We ran r2SCAN+rVV10 on the band of the umbrella of CH3 bonded to N (2 modes per cell) at the reacting site after the step Si-H* + Mo(NtBu)2(NMe2)2 → Si-Mo(NtBu)2(NMe2)* + HNMe2 on 2×1-reconstructed (100) face of silicon with one hydrogen atom chemisorbed on every dimer atom (1.2 nm² surface cell) (remark: not checked against measurements; the product may have lower forms) and found that its out-of-plane IR intensity per cell is 1.0 km/mol.

When the band of the bend of CH bonded to two C and Ru (mixed with the C-C stretch of CH bonded to two C and Ru; the 2nd highest in wavenumber of 4 such; 2 modes per cell) at the reacting site after the step N-H* + RuCp2 → N-Ru(C5H5)* + CpH on (0001)-oriented β-Si3N4 with 6.0 NH2 and 6.0 NH surface species per nm² (1.5 nm² surface cell) is calculated with HSE06-D3(BJ) (remark: not checked against measurements; the product may have lower forms), the out-of-plane IR intensity per cell is 0.1 km/mol.

We ran r2SCAN+rVV10 on the band of the symmetric C-H stretch of CH3 bonded to C (2 modes per cell) at the reacting site before the step O-H* + (O)2Hf(NEtMe)2* → (O)3Hf(NEtMe)* + HNEtMe (earlier: Hf(NEtMe)4 binds at O-H and loses NEtMe as HNEtMe, then the grafted group loses NEtMe as HNEtMe to another O-H) on OH-terminated amorphous SiO2 (4.1 OH nm⁻²) (1.5 nm² surface cell) (remark: not checked against measurements; one small patch, and a learned potential made the glass) and found that its out-of-plane IR intensity per cell is 15 km/mol.

We ran DFT-PBEsol on the band of the up-and-down vibration of H bonded to three Ru (one mode per cell) at the reacting site before the step Br* + H* → HBr (earlier: HBr dissociates at a bond to H) on bare Ru(0001) (1.0 nm² cell) (remark: not checked against measurements) and found that its out-of-plane IR intensity per cell is 0.1 km/mol.

When the band of the antisymmetric Hf-O stretch of O bonded to three Hf and Mo (mixed with the Hf-F stretch of F bonded to Hf and Mo; one mode per cell) at the reacting site after the step MoF6 → MoF5* + F* on adsorbate-free monoclinic HfO2(-111) (1.3 nm² surface cell) is calculated with DFT-PBEsol (remark: not checked against measurements; other bonds also changed, which the equation doesn't show; the product may have lower forms; less sure, as it couples to atoms that were held), the out-of-plane IR intensity per cell is 1.8 km/mol.

We ran rev-vdW-DF2 on the band of the antisymmetric C-H stretch of CH3 bonded to C (4 modes per cell) at the reacting site after the step Ru(dmbd)(CO)3 → Ru(dmbd)(CO)2* + CO (dmbd = 2,3-dimethylbutadiene) on (0001)-oriented α-Al2O3 with a hydroxylated surface (15.3 bridging OH sites/nm²) (1.4 nm² surface cell) (remark: not checked against measurements; the product may have lower forms) and found that its out-of-plane IR intensity per cell is 6.4 km/mol.

We ran DFT-PBEsol on the band of the O-H stretch of OH bonded to Hf and two Zr (one mode per cell) at the reacting site after the step O-H* + O-HfCl3* → (O)2HfCl2* + HCl (earlier: HfCl4 binds at O-H and loses Cl as HCl) on hydroxylated monoclinic ZrO2(-111) slab carrying 4.5 bridging OH groups per square nanometer (1.3 nm² surface cell) (remark: not checked against measurements; the product may have lower forms; rough, from few k-points) and found that its infrared intensity per cell, sum of the two in-plane polarizations is 18 km/mol.